Simulation summary

Pmc21 MgZnO2 doped with 2.6×10^21 cm^-3 W on Zn sites (12.5% substitution), ordered alloy, periodic neutral dopants, undoped r2SCAN lattice, site symmetry m, no SOC; HSE06 on r2SCAN geometries (remark: not checked against measurements; the host is distorted throughout the cell; another form is close in energy, and other methods may prefer it; the valence band edge is ill-defined); calculated mean energy of the second-lowest majority-spin impurity band in the gap (above the valence band edge) 2.87 eV; calculated bottom of the second-lowest majority-spin impurity band in the gap (above the valence band edge) 2.81 eV; calculated top of the second-lowest majority-spin impurity band in the gap (above the valence band edge) 2.92 eV; filling of the second-lowest majority-spin impurity band in the gap 100 %; share on W of the second-lowest majority-spin impurity band in the gap 72 %; share on W's neighbors of the second-lowest majority-spin impurity band in the gap 15 %